Simulation summary

Q: What does DFT-HSE06 give for the point defect B$_\text{i}$[0] in Zn$_2$CsBO$_3$Cl$_2$ (space group R32) (36-atom host supercell)?
A: The computed largest E$_g$ near the Fermi energy is 2.477 eV, the computed gap between the highest occupied and lowest unoccupied levels is 2.014 eV, the total spin moment per cell is 1 Bohr magnetons and the maximum local spin moment is 0.108 Bohr magnetons.

Task: estimate the DFT-r2SCAN result for the point defect Zr$_\text{Bi}$ in Bi$_2$CaO$_4$ (space group C2/m) (1 in every 8 substituted) (remark: doubtful).
Answer: total spin moment per cell 0.333 Bohr magnetons and maximum local spin moment 0.024 Bohr magnetons

Task: estimate the PET-MAD-S 1.6 (machine-learned potential) result for CaCsHF$_2$ (space group P4/mmm).
Answer: Hill-averaged shear modulus G$_H$ 28.69 GPa, VRH-averaged elastic modulus E 69.89 GPa, stiffness matrix element C11 108.1 GPa, stiffness matrix element C12 22.83 GPa, stiffness matrix element C13 13.97 GPa and stiffness matrix element C33 66.54 GPa

Task: estimate the DFT-PBEsol result for Ti$_2$GeO$_6$ (space group C2/c) (remark: doubtful).
Answer: directionally averaged hole effective mass (harmonic mean) 6.574 m_0